* zinc-blende indium monophosphide (space group F-43m), Mg-vacancy pair (Mg_{In}–Vac_{P}), charge-state-specific ground-state geometry: DFT (r2SCAN) transition level above valence band (+2/0) 0.16 eV, pressure coefficient of the transition level's height above the valence band (+2/0) -109 meV/GPa, pressure coefficient of the transition level's depth below the conduction band (+2/0) 194 meV/GPa
* Ca single atom + V_S(top) in free-standing 1T-SnS₂ monolayer: RPBE on r²SCAN+rVV10 geometries (remark: not checked against measurements; a trap on the path costs more to leave; from below, a trap on the path costs more to leave) barrier to pass through the sheet from where it lands (from above) 0.65 eV, barrier to pass through the sheet from where it lands (from below) 1.10 eV
* interstitial Ba in p-OSG (SiCOH), CH3/Si = 2/3, in charge state +2, mean value across supercells: PBEsol on r²SCAN geometries (remark: not checked against measurements; the glass is a bond-switching model) barrier to migrate 10 Å from its lowest site 1.47 eV
* monoclinic hafnium dioxide (space group P2₁/c), C-La pair (C_{O}–La_{Hf}), defect charge +3, O site with CN = 3, host d(O–Hf) = 2.04–2.14 Å: DFT (r2SCAN) Bader charge of O (one atom 2.0 Å from the defect's centre) -1.30 e, Bader charge of O (mean over 2 atoms 2.5 Å from the defect's centre) -1.31 e, Bader charge of Hf (one atom 2.5 Å from the defect's centre) 2.59 e, Bader charge of O (one atom 2.6 Å from the defect's centre) -1.34 e, Bader charge of Hf (one atom 2.6 Å from the defect's centre) 2.57 e, Bader charge of O (one atom 2.7 Å from the defect's centre) -1.37 e
* 2H-aluminium nitride, Mg-H pair (Mg_{Al}–Hᵢ), charge +1, spin 1/2, about Cs symmetry, nucleus: H with 1 N at 1.03 Å, part of the defect, 4.31 Å from the atom with the most spin: hybrid DFT (HSE06) isotropic ¹H hyperfine coupling a -0.38 MHz, axial ¹H hyperfine coupling b (A∥ = a + 2b) 0.82 MHz, net spin on the atom (in its Voronoi cell) 0.000 electrons
* interface model of orthorhombic Hf₀.₅Zr₀.₅O₂(100) on a-Al₂O₃, O atom (bonded to 2 Al at 1.84 to 2.14 Å, 1 Hf at 2.22 Å and 1 Zr at 2.32 Å; 2.2 Å from the defect's centre; 0.1 Å into the amorphous Al2O3 from the interface) at an O vacancy (charge +2; at the interface) in a stack: PBEsol ΔSCF on HSE06 geometries (remark: atoms' shifts narrowly missed their lab check; one small model of the interface; the alloy is an ordered stand-in; includes this model's interface dipole) core-level O 1s binding-energy shift (relative to the mean line inside the orthorhombic Hf0.5Zr0.5O2 without the defect) 0.88 eV, initial-state part of the O 1s shift (relative to the mean line inside the orthorhombic Hf0.5Zr0.5O2 without the defect) 0.58 eV, final-state (screening) part of the O 1s shift (relative to the mean line inside the orthorhombic Hf0.5Zr0.5O2 without the defect) 0.30 eV
* amorphous In-Zn oxide (In:Zn = 2:1), O atom (bonded to 3 In and 1 Zn; 2.92 Å from the defect) at an O vacancy holding one H (charge +1; as H on metal; the missing O was bonded to 3 In and 1 Zn; nearest metals Zn at 2.0 Å, In at 2.1 Å, In at 2.2 Å, In at 2.8 Å and In at 3.5 Å): DFT (r2SCAN) (remark: not checked against measurements; a learned potential made the glass; without the cell's charged background, about 0.2 eV higher per unit of positive charge; with the core hole its sign may differ) initial-state O 1s binding-energy shift (relative to its element's mean in the defect-free film) 0.11 eV, initial-state O 1s binding-energy shift (relative to the same atom without the defect) 0.17 eV
* α-Al2O3 (space group R-3c), Na on Al's site, charge +1, spin 3/2, about C3 symmetry, nucleus: Al with 6 O at 1.83 to 2.00 Å, 1.86 Å from the atom with the most spin, mean of 3 alike: PBEsol on HSE06 geometries (remark: the ground state is unsure) net spin on the atom (in its Voronoi cell) -0.003 electrons
* gaseous ZrOCl, name: chlorooxozirconium: G0W0@ωB97X-D3(BJ)//ωB97X-D3(BJ) (remark: not checked against measurements) binding energy of occupied level 1 (counted from the highest, with levels of like energy grouped) 7.2 eV, binding energy of occupied level 2 (counted from the highest, with levels of like energy grouped) 11.0 eV, binding energy of occupied level 3 (counted from the highest, with levels of like energy grouped) 11.6 eV, binding energy of occupied level 4 (counted from the highest, with levels of like energy grouped) 11.6 eV, binding energy of occupied level 5 (counted from the highest, with levels of like energy grouped) 11.8 eV, binding energy of occupied level 6 (counted from the highest, with levels of like energy grouped) 12.1 eV
* bare MgO(100), ordered monolayer of the amine C8H19N (R-NH2 → RNH2*, R = octyl), 4.55 molecules per nm², 2 per cell: rev-vdW-DF2 (remark: not checked against measurements) reaction energy per molecule (from the uncoated surface and the gas, negative if favourable) -1.22 eV, reaction energy per area (from the uncoated surface and the gas, negative if favourable) -5.6 eV/nm²
* NH₂/NH-terminated β-Si₃N₄(0001) with 6.0 NH₂ nm⁻² and 6.0 NH nm⁻², C atom (in C8H11O2Si; bonded to H and 2 C; one of 5 alike) of the adsorbed product of the step N-H* + SiPh(OMe)3 → N-SiPh(OMe)2* + MeOH, adsorbate coverage of 0.67 per nm²: r²SCAN ΔSCF on r²SCAN+rVV10 geometries (remark: not checked against measurements; the product may have lower forms) core-level C 1s binding-energy shift (relative to C bonded to H and 2 C in gaseous SiPh(OMe)3, a mean over 2 such atoms) -1.12 eV, initial-state part of the C 1s shift (relative to C bonded to H and 2 C in gaseous SiPh(OMe)3, a mean over 2 such atoms) -0.29 eV, final-state (screening) part of the C 1s shift (relative to C bonded to H and 2 C in gaseous SiPh(OMe)3, a mean over 2 such atoms) -0.83 eV
* amorphous In-Ga-Zn oxide (In:Ga:Zn = 5:1:3), In atom (bonded to 5 O; 2.73 Å from the defect) at an O vacancy holding two H (charge +2; as one H on metal and a hydroxyl; the missing O was bonded to 2 In and 2 Zn; nearest metals In at 1.9 Å, Zn at 2.1 Å, Zn at 2.2 Å, In at 2.6 Å and Zn at 3.7 Å): DFT (r2SCAN) (remark: not checked against measurements; a learned potential made the glass; without the cell's charged background, about 0.2 eV higher per unit of positive charge; with the core hole its sign may differ) initial-state In 1s binding-energy shift (relative to its element's mean in the defect-free film) 0.30 eV, initial-state In 1s binding-energy shift (relative to the same atom without the defect) 0.13 eV
* α-cristobalite SiO₂(101) slab bearing 4.9 single silanols (≡Si-OH) per square nanometer of surface, band of the bend of CH bonded to two C and Ru (mixed with the C-C stretch of CH bonded to two C and Ru; the 3rd highest in wavenumber of 6 such; 2 modes per cell) at the reacting site before the step O-Ru(C5H5)(CO)2* + H2O → O-Ru(OH)(CO)2* + CpH (earlier: RuCpEt(CO)2 binds at O-H and loses Et as C2H6), in-plane cell area of 1.6 nm²: r²SCAN+rVV10 share of the named motion in the band 70 %
* hydroxyl-covered monoclinic ZrO₂(-111) with a bridging OH density of 4.5 × 10¹⁴ cm⁻², Si atom (bonded to 3 O and C) of intact adsorbed (3-aminopropyl)triethoxysilane, adsorbate coverage of 0.75 per nm²: HSE06 ΔSCF on r²SCAN+rVV10 geometries (remark: not checked against measurements; a bond of the surface opens) core-level Si 2p3/2 binding-energy shift (relative to Si bonded to 3 O and C in gaseous APTES) 0.27 eV
* metallic silver (space group Fm-3m), one carbon atom captured by a single vacancy, C adjacent to 6 Ag: RPBE on rescaled r²SCAN geometries (remark: not checked against measurements; a site further from the vacancy may bind it more) binding energy of interstitial C to the vacancy (positive if they attract, without zero-point energy) 0.06 eV, binding energy of interstitial C to the vacancy (positive if they attract, with zero-point energy from r2SCAN) 0.06 eV
* GaN(10-10), with one NH2 on each top Ga and one H on each top N, after adsorbing 8.1 HF per nm², removal of one surface atom as GaF3(g), 0.99 nm² cell: HSE06//r²SCAN+rVV10 (remark: not checked against measurements; an upper bound) removal energy (at the easiest site found, with any ligands taken from the surface) 3.68 eV